tetragonal Ta₄N₃ (space group I4/mmm, No. 139), Ru_Ta, vacancy-ordered rock-salt structure, lowest-energy inequivalent site / optB86b-vdW on r2SCAN geometries (remark: not checked against measurements) / defect formation energy of dissolved Ru, chemical potentials fixed by bulk Ru and bulk Ta 2.31 eV
La₂Si₂O₇ in the amorphous state, one Ne atom, site of lowest insertion energy in one supercell, nearest atom of the unperturbed glass 2.6 Å from its center, tightest contact Ne–O 2.61 Å / rev-vdW-DF2 on r2SCAN+rVV10 geometries (remark: not checked against measurements; a learned potential made the glass; bonds of the glass change; counted from a lower form of the glass; a structure isn't fully relaxed) / energy of solution from the gas phase (negative if energetically favourable) 0.15 eV
NbC (space group Fm-3m), interstitial Ti / r²SCAN (remark: not checked against measurements) / heat of solution of Ti from bulk titanium 7.30 eV
extra nickel atom in compacted amorphous SiO₂, total charge +1, E_F halfway between the band edges, sample mean over cells with the metal at each cell's lowest-energy site / HSE06 on r2SCAN geometries (remark: not checked against measurements; the glass is a bond-switching model) / solution energy relative to a free Ni atom -2.04 eV